First-principles data

With HSE12s, we obtain for MgO12V5 [C2] (-1% strain applied along the [100] axis) a magnetic moment per atom of 0.17 Bohr magnetons per atom.